Calculations on the gas-phase addition WO2Cl2 + HF → WO(OH)Cl2F with transition-state theory with Eckart tunneling on PBE0-D3(BJ)//ωB97X-D3(BJ) (remark: not checked against measurements; part of the path wasn't followed, so the barrier may be higher; may be far slower at low pressure) yield a log10 of the high-pressure-limit rate constant (cm³ molecule⁻¹ s⁻¹) at 100 °C of -16.9, a log10 of the high-pressure-limit rate constant (cm³ molecule⁻¹ s⁻¹) at 200 °C of -16.2, a log10 of the high-pressure-limit rate constant (cm³ molecule⁻¹ s⁻¹) at 300 °C of -15.7 and a log10 of the high-pressure-limit rate constant (cm³ molecule⁻¹ s⁻¹) at 400 °C of -15.3.

Calculations on the gas-phase reaction SiBr₄ + (CH₃)₂NNH₂ → SiBr₃NHN(CH₃)₂ + HBr with transition-state theory with Eckart tunneling on PW6B95-D3(BJ)//ωB97X-D3(BJ) (remark: the same calculation in ωB97M-V missed its lab check on rates; part of the path wasn't followed, so the barrier may be higher) yield a log10 of the high-pressure-limit rate constant (cm³ molecule⁻¹ s⁻¹) at 100 °C of -22.8, a log10 of the high-pressure-limit rate constant (cm³ molecule⁻¹ s⁻¹) at 200 °C of -21.3, a log10 of the high-pressure-limit rate constant (cm³ molecule⁻¹ s⁻¹) at 300 °C of -20.2 and a log10 of the high-pressure-limit rate constant (cm³ molecule⁻¹ s⁻¹) at 400 °C of -19.5.

With transition-state theory with Eckart tunneling on PW6B95-D3(BJ)//ωB97X-D3(BJ), we obtain for TaCl$_{4}$F + HF → TaCl$_{3}$F$_{2}$ + HCl (gas-phase protonolysis) (remark: the same calculation in ωB97M-V missed its lab check on rates; overstated, as the saddle lies below the reactants) a log10 of the high-pressure-limit rate constant (cm³ molecule⁻¹ s⁻¹) at 100 °C of -13.0, a log10 of the high-pressure-limit rate constant (cm³ molecule⁻¹ s⁻¹) at 200 °C of -13.0, a log10 of the high-pressure-limit rate constant (cm³ molecule⁻¹ s⁻¹) at 300 °C of -12.9 and a log10 of the high-pressure-limit rate constant (cm³ molecule⁻¹ s⁻¹) at 400 °C of -12.8.

Calculations on the protonolysis reaction RuCl₄ + CH₃CH(CH₃)OH → Ru(CH₃CH(CH₃)O)Cl₃ + HCl in the gas phase with transition-state theory with Eckart tunneling on ωB97M-V//ωB97X-D3(BJ) (remark: this method missed its lab check on rates; a ground state's spin is unsure) yield a log10 of the high-pressure-limit rate constant (cm³ molecule⁻¹ s⁻¹) at 100 °C of -15.7, a log10 of the high-pressure-limit rate constant (cm³ molecule⁻¹ s⁻¹) at 200 °C of -15.5, a log10 of the high-pressure-limit rate constant (cm³ molecule⁻¹ s⁻¹) at 300 °C of -15.4 and a log10 of the high-pressure-limit rate constant (cm³ molecule⁻¹ s⁻¹) at 400 °C of -15.2.

Calculations on the gas-phase ligand exchange Nb(N(CH3)2)5 + Si2H6 → NbH(N(CH3)2)4 + CH3N(CH3)SiH2SiH3 with transition-state theory with Eckart tunneling on PW6B95-D3(BJ)//ωB97X-D3(BJ) (remark: not checked against measurements) yield a log10 of the high-pressure-limit rate constant (cm³ molecule⁻¹ s⁻¹) at 100 °C of -22.1, a log10 of the high-pressure-limit rate constant (cm³ molecule⁻¹ s⁻¹) at 200 °C of -20.9, a log10 of the high-pressure-limit rate constant (cm³ molecule⁻¹ s⁻¹) at 300 °C of -20.1 and a log10 of the high-pressure-limit rate constant (cm³ molecule⁻¹ s⁻¹) at 400 °C of -19.5.

With transition-state theory with Eckart tunneling on PBE0-D3(BJ)//ωB97X-D3(BJ), we obtain for the gas-phase abstraction Ta(CH3)3Cl2 + CH3 → Ta(CH2)(CH3)2Cl2 + CH4 (remark: not checked against measurements) a log10 of the high-pressure-limit rate constant (cm³ molecule⁻¹ s⁻¹) at 100 °C of -15.3, a log10 of the high-pressure-limit rate constant (cm³ molecule⁻¹ s⁻¹) at 200 °C of -14.7, a log10 of the high-pressure-limit rate constant (cm³ molecule⁻¹ s⁻¹) at 300 °C of -14.3 and a log10 of the high-pressure-limit rate constant (cm³ molecule⁻¹ s⁻¹) at 400 °C of -14.0.

Calculations on the gas-phase protolysis Mo(NH2)2Cl3 + NH3 → Mo(NH2)3Cl2 + HCl with transition-state theory with Eckart tunneling on PW6B95-D3(BJ)//ωB97X-D3(BJ) (remark: the same calculation in ωB97M-V missed its lab check on rates) yield a log10 of the high-pressure-limit rate constant (cm³ molecule⁻¹ s⁻¹) at 100 °C of -16.0, a log10 of the high-pressure-limit rate constant (cm³ molecule⁻¹ s⁻¹) at 200 °C of -15.5, a log10 of the high-pressure-limit rate constant (cm³ molecule⁻¹ s⁻¹) at 300 °C of -15.2 and a log10 of the high-pressure-limit rate constant (cm³ molecule⁻¹ s⁻¹) at 400 °C of -14.9.

Calculations on the gas-phase oxidative addition Mo(EtCp)2 + H2O → MoH(EtCp)2(OH) with transition-state theory with Eckart tunneling on PBE0-D3(BJ)//ωB97X-D3(BJ) (remark: the same calculation in ωB97M-V missed its lab check on rates; needs a change of spin, so may be far slower; another path, which needs no crossing of spins, may set the rate; may be far slower at low pressure) yield a log10 k (k in cm³ molecule⁻¹ s⁻¹, 100 °C, singlet path, high-pressure limit) of -22.1, a log10 k (k in cm³ molecule⁻¹ s⁻¹, 200 °C, singlet path, high-pressure limit) of -20.6, a log10 k (k in cm³ molecule⁻¹ s⁻¹, 300 °C, singlet path, high-pressure limit) of -19.5 and a log10 k (k in cm³ molecule⁻¹ s⁻¹, 400 °C, singlet path, high-pressure limit) of -18.7.

Calculations on the gas-phase abstraction Ni(EtCp)2 + CH3 → Ni(cyclo[C(CH2CH2)CHCHCHCH])(EtCp) + CH4 with transition-state theory with Eckart tunneling on ωB97M-V//ωB97X-D3(BJ) (remark: not checked against measurements; spin-contaminated) yield a log10 of the high-pressure-limit rate constant (cm³ molecule⁻¹ s⁻¹) at 100 °C of -20.6, a log10 of the high-pressure-limit rate constant (cm³ molecule⁻¹ s⁻¹) at 200 °C of -19.3, a log10 of the high-pressure-limit rate constant (cm³ molecule⁻¹ s⁻¹) at 300 °C of -18.4 and a log10 of the high-pressure-limit rate constant (cm³ molecule⁻¹ s⁻¹) at 400 °C of -17.7.

Calculations on the gas-phase ligand exchange Rh(hfac)(CO)2 + Al(CH3)2Cl → RhCl(CO)2 + Al(hfac)(CH3)2 (hfac: hexafluoroacetylacetonate) with transition-state theory with Eckart tunneling on PW6B95-D3(BJ)//ωB97X-D3(BJ) (remark: not checked against measurements; overstated, as the saddle lies below the reactants) yield a log10 of the high-pressure-limit rate constant (cm³ molecule⁻¹ s⁻¹) at 100 °C of -10.4, a log10 of the high-pressure-limit rate constant (cm³ molecule⁻¹ s⁻¹) at 200 °C of -11.5, a log10 of the high-pressure-limit rate constant (cm³ molecule⁻¹ s⁻¹) at 300 °C of -12.3 and a log10 of the high-pressure-limit rate constant (cm³ molecule⁻¹ s⁻¹) at 400 °C of -12.8.

With transition-state theory with Eckart tunneling on PW6B95-D3(BJ)//ωB97X-D3(BJ), we obtain for gas-phase silyl group transfer between Ti(CH$_{3}$)Cl$_{3}$ and SiH$_{2}$Cl$_{2}$ producing Ti(SiHCl$_{2}$)Cl$_{3}$ and CH$_{4}$ (remark: not checked against measurements) a log10 of the high-pressure-limit rate constant (cm³ molecule⁻¹ s⁻¹) at 100 °C of -29.7, a log10 of the high-pressure-limit rate constant (cm³ molecule⁻¹ s⁻¹) at 200 °C of -26.7, a log10 of the high-pressure-limit rate constant (cm³ molecule⁻¹ s⁻¹) at 300 °C of -24.7 and a log10 of the high-pressure-limit rate constant (cm³ molecule⁻¹ s⁻¹) at 400 °C of -23.3.

With transition-state theory with Eckart tunneling on CCSD(T)//ωB97X-D3(BJ), we obtain for SiH$_{3}$Br + H$_{2}$ → SiH$_{4}$ + HBr (gas-phase protonolysis) (remark: the same calculation in ωB97M-V missed its lab check on rates; its basis overbinds saddles with such heavy atoms, so the barrier is probably too low) a log10 of the high-pressure-limit rate constant (cm³ molecule⁻¹ s⁻¹) at 100 °C of -43.8, a log10 of the high-pressure-limit rate constant (cm³ molecule⁻¹ s⁻¹) at 200 °C of -36.9, a log10 of the high-pressure-limit rate constant (cm³ molecule⁻¹ s⁻¹) at 300 °C of -32.4 and a log10 of the high-pressure-limit rate constant (cm³ molecule⁻¹ s⁻¹) at 400 °C of -29.3.

Calculations on the gas-phase protolysis Cu(iPr-amd) + (CH3)2NNH2 → Cu(CH3N(CH3)NH) + HiPr-amd (HiPr-amd: N,N'-diisopropylacetamidine, iPr-amd: N,N'-diisopropylacetamidinate) with transition-state theory with Eckart tunneling on PW6B95-D3(BJ)//ωB97X-D3(BJ) (remark: the same calculation in ωB97M-V missed its lab check on rates; in ωB97M-V at 300 °C it's limited by the products' separation, so only an upper bound; overstated, as the saddle lies below the reactants) yield a log10 of the high-pressure-limit rate constant (cm³ molecule⁻¹ s⁻¹) at 100 °C of -14.2, a log10 of the high-pressure-limit rate constant (cm³ molecule⁻¹ s⁻¹) at 200 °C of -13.0, a log10 of the high-pressure-limit rate constant (cm³ molecule⁻¹ s⁻¹) at 300 °C of -12.2 and a log10 of the high-pressure-limit rate constant (cm³ molecule⁻¹ s⁻¹) at 400 °C of -11.7.

With transition-state theory with Eckart tunneling on ωB97M-V//ωB97X-D3(BJ), we obtain for the vapor-phase ligand metathesis of CrO$_{2}$Cl$_{2}$ with SiH(CH$_{3}$)$_{3}$ giving CrH(O)$_{2}$Cl and SiCl(CH$_{3}$)$_{3}$ (remark: not checked against measurements) a log10 of the high-pressure-limit rate constant (cm³ molecule⁻¹ s⁻¹) at 100 °C of -24.6, a log10 of the high-pressure-limit rate constant (cm³ molecule⁻¹ s⁻¹) at 200 °C of -22.6, a log10 of the high-pressure-limit rate constant (cm³ molecule⁻¹ s⁻¹) at 300 °C of -21.2 and a log10 of the high-pressure-limit rate constant (cm³ molecule⁻¹ s⁻¹) at 400 °C of -20.3.

With transition-state theory with Eckart tunneling on PBE0-D3(BJ)//ωB97X-D3(BJ), we obtain for the vapor-phase ligand metathesis of TiH$_{3}$F with SiH$_{4}$ giving TiH$_{4}$ and SiH$_{3}$F (remark: not checked against measurements) a log10 of the high-pressure-limit rate constant (cm³ molecule⁻¹ s⁻¹) at 100 °C of -27.2, a log10 of the high-pressure-limit rate constant (cm³ molecule⁻¹ s⁻¹) at 200 °C of -23.5, a log10 of the high-pressure-limit rate constant (cm³ molecule⁻¹ s⁻¹) at 300 °C of -21.1 and a log10 of the high-pressure-limit rate constant (cm³ molecule⁻¹ s⁻¹) at 400 °C of -19.6.

With transition-state theory with Eckart tunneling on r2SCAN-D4//ωB97X-D3(BJ), we obtain for the gas-phase ligand exchange TaH3(CH3O)2 + AlH3 → TaH4(CH3O) + AlH2(CH3O) (remark: not checked against measurements; in ωB97M-V at 300 °C it's limited by the products' separation, so only an upper bound; overstated, as the saddle lies below the reactants; the pair may be trapped as a complex) a log10 of the high-pressure-limit rate constant (cm³ molecule⁻¹ s⁻¹) at 100 °C of -18.1, a log10 of the high-pressure-limit rate constant (cm³ molecule⁻¹ s⁻¹) at 200 °C of -15.8, a log10 of the high-pressure-limit rate constant (cm³ molecule⁻¹ s⁻¹) at 300 °C of -14.3 and a log10 of the high-pressure-limit rate constant (cm³ molecule⁻¹ s⁻¹) at 400 °C of -13.3.

With transition-state theory with Eckart tunneling on r2SCAN-D4//ωB97X-D3(BJ), we obtain for the gas-phase protolysis Ti(CH3)2Cp2 + CH3OH → Ti(CH3O)(CH3)2Cp + CpH (remark: the same calculation in ωB97M-V missed its lab check on rates; part of the path wasn't followed, so the barrier may be higher) a log10 of the high-pressure-limit rate constant (cm³ molecule⁻¹ s⁻¹) at 100 °C of -22.4, a log10 of the high-pressure-limit rate constant (cm³ molecule⁻¹ s⁻¹) at 200 °C of -20.8, a log10 of the high-pressure-limit rate constant (cm³ molecule⁻¹ s⁻¹) at 300 °C of -19.6 and a log10 of the high-pressure-limit rate constant (cm³ molecule⁻¹ s⁻¹) at 400 °C of -18.7.

With transition-state theory with Eckart tunneling on r2SCAN-D4//ωB97X-D3(BJ), we obtain for Mo(CH$_{2}$CHCHCH$_{2}$)$_{2}$ + N$_{2}$O → MoO(CH$_{2}$CHCHCH$_{2}$)$_{2}$ + N$_{2}$ (O transfer, gas phase) (remark: the same calculation in ωB97M-V missed its lab check on rates; needs a change of spin, so may be far slower; overstated, as the saddle lies below the reactants; a far lower saddle may exist) a log10(k$_{∞}$/cm³ molecule⁻¹ s⁻¹) at 100 °C on the triplet surface of -9.4, a log10(k$_{∞}$/cm³ molecule⁻¹ s⁻¹) at 200 °C on the triplet surface of -9.5, a log10(k$_{∞}$/cm³ molecule⁻¹ s⁻¹) at 300 °C on the triplet surface of -9.9 and a log10(k$_{∞}$/cm³ molecule⁻¹ s⁻¹) at 400 °C on the triplet surface of -10.3.

Calculations on the gas-phase abstraction Co(EtCp)2 + H → Co(cyclo[C(CH2CH2)CHCHCHCH])(EtCp) + H2 with transition-state theory with Eckart tunneling on PW6B95-D3(BJ)//ωB97X-D3(BJ) (remark: not checked against measurements) yield a log10 of the high-pressure-limit rate constant (cm³ molecule⁻¹ s⁻¹) at 100 °C of -14.9, a log10 of the high-pressure-limit rate constant (cm³ molecule⁻¹ s⁻¹) at 200 °C of -14.1, a log10 of the high-pressure-limit rate constant (cm³ molecule⁻¹ s⁻¹) at 300 °C of -13.4 and a log10 of the high-pressure-limit rate constant (cm³ molecule⁻¹ s⁻¹) at 400 °C of -13.0.

With transition-state theory with Eckart tunneling on ωB97M-V//ωB97X-D3(BJ), we obtain for the gas-phase protolysis Pt(MeCp)(CH3)3 + CH3SH → Pt(CH3S)(MeCp)(CH3)2 + CH4 (remark: this method missed its lab check on rates) a log10 of the high-pressure-limit rate constant (cm³ molecule⁻¹ s⁻¹) at 100 °C of -34.7, a log10 of the high-pressure-limit rate constant (cm³ molecule⁻¹ s⁻¹) at 200 °C of -30.6, a log10 of the high-pressure-limit rate constant (cm³ molecule⁻¹ s⁻¹) at 300 °C of -27.8 and a log10 of the high-pressure-limit rate constant (cm³ molecule⁻¹ s⁻¹) at 400 °C of -25.8.

With transition-state theory with Eckart tunneling on CCSD(T)//ωB97X-D3(BJ), we obtain for WCl$_{5}$ + PH$_{3}$ → W(PH$_{2}$)Cl$_{4}$ + HCl (gas-phase protonolysis) (remark: the same calculation in ωB97M-V missed its lab check on rates; strong spin-orbit coupling is left out; its basis overbinds saddles with such heavy atoms, so the barrier is probably too low) a log10 of the high-pressure-limit rate constant (cm³ molecule⁻¹ s⁻¹) at 100 °C of -23.4, a log10 of the high-pressure-limit rate constant (cm³ molecule⁻¹ s⁻¹) at 200 °C of -21.3, a log10 of the high-pressure-limit rate constant (cm³ molecule⁻¹ s⁻¹) at 300 °C of -19.9 and a log10 of the high-pressure-limit rate constant (cm³ molecule⁻¹ s⁻¹) at 400 °C of -18.8.

Calculations on the gas-phase ligand exchange Ni(dmap)2 + SiH(CH3)3 → NiH(dmap) + Si(CH3)3(OCH(CH2N(CH3)2)(CH3)) (dmap: 1-dimethylamino-2-propoxide) with transition-state theory with Eckart tunneling on r2SCAN-D4//ωB97X-D3(BJ) (remark: not checked against measurements; needs a change of spin, so may be far slower; another path, which needs no crossing of spins, may set the rate) yield a log10(k$_{∞}$/cm³ molecule⁻¹ s⁻¹) at 100 °C on the triplet surface of -22.7, a log10(k$_{∞}$/cm³ molecule⁻¹ s⁻¹) at 200 °C on the triplet surface of -21.1, a log10(k$_{∞}$/cm³ molecule⁻¹ s⁻¹) at 300 °C on the triplet surface of -20.0 and a log10(k$_{∞}$/cm³ molecule⁻¹ s⁻¹) at 400 °C on the triplet surface of -19.2.

With transition-state theory with Eckart tunneling on PBE0-D3(BJ)//ωB97X-D3(BJ), we obtain for Ti(OH)$_{3}$Br + H$_{2}$O → Ti(OH)$_{4}$ + HBr (gas-phase protonolysis) (remark: the same calculation in ωB97M-V missed its lab check on rates) a log10 of the high-pressure-limit rate constant (cm³ molecule⁻¹ s⁻¹) at 100 °C of -15.8, a log10 of the high-pressure-limit rate constant (cm³ molecule⁻¹ s⁻¹) at 200 °C of -15.3, a log10 of the high-pressure-limit rate constant (cm³ molecule⁻¹ s⁻¹) at 300 °C of -15.0 and a log10 of the high-pressure-limit rate constant (cm³ molecule⁻¹ s⁻¹) at 400 °C of -14.8.

With transition-state theory with Eckart tunneling on CCSD(T)//ωB97X-D3(BJ), we obtain for the gas-phase ligand exchange WH3Br2 + SiH4 → WH4Br + SiH3Br (remark: not checked against measurements; strong spin-orbit coupling is left out; its basis overbinds saddles with such heavy atoms, so the barrier is probably too low) a log10 of the high-pressure-limit rate constant (cm³ molecule⁻¹ s⁻¹) at 100 °C of -22.7, a log10 of the high-pressure-limit rate constant (cm³ molecule⁻¹ s⁻¹) at 200 °C of -20.8, a log10 of the high-pressure-limit rate constant (cm³ molecule⁻¹ s⁻¹) at 300 °C of -19.5 and a log10 of the high-pressure-limit rate constant (cm³ molecule⁻¹ s⁻¹) at 400 °C of -18.6.